First-principles data

Calculations on a substitutional mercury impurity at the tin site (Hg_Sn) in rutile SnO2 in P42/mnm, no. 136 (charge -1, spin 1/2, about C2h symmetry, nucleus: Sn with 6 O at 2.03 to 2.08 Å, 3.72 Å from the atom with the most spin, mean of 2 alike) with r2SCAN on HSE06 geometries (remark: rough, as it's sensitive to the k-mesh; the isotropic part lacks core polarization) yield an isotropic ¹¹⁹Sn hyperfine coupling constant A_iso of 39.0 MHz and an A_dip(¹¹⁹Sn) (A∥ = A_iso + 2A_dip) of -2.93 MHz.
With DD-PBE0 on HSE06 geometries, we obtain for the tin-hydrogen pair (Sn_Ga–H_i) in GaN (charge +1, spin 1/2, about Cs symmetry, nucleus: Sn with 3 N at 2.07 to 2.08 Å, part of the defect and with the most spin) (remark: this charge is never the stable one; the isotropic part lacks core polarization) an isotropic ¹¹⁹Sn hyperfine coupling constant A_iso of -10772 MHz and an A_dip(¹¹⁹Sn) (A∥ = A_iso + 2A_dip) of -291 MHz.